{"compound": "monoclinic RhFe5 (100)", "space_group": "C2/m", "system": "4.3 Å thick film", "method": "DFT-r2SCAN", "magnetic moment per atom [μB per atom]": 2.72}
{"compound": "tetragonal CoRuHfSc (110)", "space_group": "P4mm", "system": "6.7 Å thick film", "method": "DFT-HSE06", "magnetic moment per atom [μB per atom]": 0.23}
{"compound": "monoclinic VFrTe2", "space_group": "C2/c", "method": "PBEsol+SOC", "magnetic moment per atom [μB per atom]": 0.50}
{"compound": "La2ScGe2", "system": "(100) film, about 8 Å thick (on the ordered crystal's own axes), with Ce for the outermost La", "method": "DFT-PBEsol", "magnetic moment per atom [μB per atom]": 0.33}